Calculated properties

unpassivated silicon (100) in the p(2×2) tilted-dimer structure, Ta atom (in C12H29N3Ta; bonded to 3 N, and to Si of the surface) of reacted Ta(NtBu)(NEt2)3 (split into C12H29N3Ta (on Si) and C4H10N (on Si)), coverage = 0.42/nm2
functional: r2SCAN+rVV10
remark: other products may be lower
minimum Ta–N bond length: 1.93 angstrom
d_max(Ta–N): 1.97 angstrom
distance from adsorbate Ta to the bonded surface Si atom: 2.53 angstrom
Δz above the uppermost heavy atom of the adsorbate-free surface: 2.0 angstrom